crystal & space group & system & method & remark & surface energy per unit area [J/m2] \\
\hline
Pt$_{3}$Rh & I4/mmm & (100)-oriented surface, 5.8-Å-thick slab & PBEsol & - & 2.4 \\
Al$_{2}$CO & I-42d & (110)-oriented surface, 9.4-Å-thick slab & LDA & doubtful: it includes the strain energy of another functional's geometry & 2.3 \\